NbNi₄Al (space group #216) was studied in HSE, where its volume equals 12.1 Å³ per atom.

Within GGA-PBEsol, a neutral N-on-P antisite (N(P)) in In₃N₂P (space group #9) (36-site supercell, all Δμ = 0 relative to the elemental phases) is found to have a formation energy of 0.50 eV.

Within HSE, the (11-20) surface of Mg2Cd3S5 (space group R-3m) (3.8 Å film) is found to have an electron affinity of 3.78 eV.

Within GGA-PBEsol, a neutral Ir-on-Ti antisite in Ti2Ir2NiCuAl2 (space group P-4m2) (32-atom cell) is found to have a density of states within about 0.4 eV of the Fermi level of 0.613 states/eV per atom.

Within HISS, the melilite-type Ba₂CuGe₂O₇(100) surface (d_slab = 4.2 Å) is found to have an electron affinity of 2.30 eV.

Within HSE, the BeCd₃S₄(100) surface (space group #121) (d_slab = 8.4 Å) is found to have a theoretical band gap of 1.58 eV.

Within GGA-PBEsol, a Pb-on-Ga substitution (Pb(Ga)) in Sr₄GaSi₃ (space group #25) (site fraction 1/4) (remark: doubtful: the average over energy may be far from the value at the Fermi level itself, and can even change the other way) is found to have a density of states within about 0.4 eV of the Fermi level of 0.425 states/eV per atom.

Within HSE, a Pb-on-Ga substitution (Pb(Ga)) (site 1 of 3) in Ga₃Al₄P₆As (space group #8) (site fraction 1/9) is found to have a theoretical widest gap near the Fermi level of 1.657 eV and a theoretical gap between filled and empty levels of 0.000 eV.

The (010) surface of RhNiCu2 (space group C2/m) (3.8 Å film) was studied in GGA-PBEsol, where its density of states within about 0.2 eV of the Fermi level equals 1.177 states/eV per atom, its spin polarisation near the Fermi level equals -35.00 % and its largest spin moment on one atom equals 0.748 μB.

A neutral Cu vacancy (V(Cu)) in Ir₂NiCu₂Al₃ (space group #35) (32 atoms per supercell) was studied in TM, where its density of states within about 0.4 eV of the Fermi level equals 0.519 states/eV per atom.

Within r²SCAN, Ag9Ga2Sn (space group P4/mmm) (remark: doubtful) is found to have a density of states within about 0.4 eV of the Fermi level of 0.330 states/eV per atom.

Within r²SCAN, a neutral F vacancy in CsFeGaF6 (space group P312) (27-atom cell) is found to have a theoretical widest gap near the Fermi level of 0.928 eV and a theoretical gap between filled and empty levels of 0.000 eV.